{"formula": "ordered In₀.₅Ga₀.₅Se", "sg": "Cc", "xc": "GW (G₀W₀@HSE06)", "calculated energy band gap [eV]": 1.69}
{"formula": "ordered In₀.₂Ga₀.₄Al₀.₄As", "sg": "Cm", "xc": "GW (G₀W₀@HSE06)", "calculated minimum direct band gap [eV]": 1.935}
{"formula": "La₃Si₂N₃O₄", "sg": "I4̄m2", "xc": "DFT (PBEsol)", "lowest zone-centre optic mode frequency (negative when imaginary) [cm-1]": 99.33}
{"formula": "CdPb₆Se₇", "sg": "I4/mmm", "xc": "DFT (PBEsol)", "lowest zone-centre optic mode frequency (negative when imaginary) [cm-1]": -46.38}
{"formula": "ZrPd2Ga", "sg": "Fm-3m", "xc": "revTPSS", "D(E) averaged from about 0.2 eV below to about 0.2 eV above EF [states/eV per atom]": 0.660, "average Fermi velocity [10⁵ m/s]": 3.803}
{"formula": "ordered RhCd₀.₅Zn₁.₅", "sg": "Cmmm", "xc": "WC", "D(E) averaged from about 0.2 eV below to about 0.2 eV above EF [states/eV per atom]": 0.338}
{"formula": "Au2In2Se3S", "sg": "Pm", "xc": "rVV10", "enthalpy of formation [eV/atom]": -0.34}
{"formula": "o-HfO₂", "sg": "Pca2₁", "case": "+2% (100) biaxial strain", "xc": "DFT (r2SCAN)", "remark": "without LO-TO splitting", "highest optical phonon frequency at Γ [cm-1]": 715, "lab value": "unstrained HfO2 (monoclinic, P21/c): highest zone-centre phonon = 774 cm⁻¹ (highest Raman-active mode, Raman spectroscopy)"}